First-principles data

Q: What does PET-OMat-S+D3(BJ) (machine-learned potential) give for Cs5CuSb2 (No. 166)?
A: The bulk modulus is 14 GPa.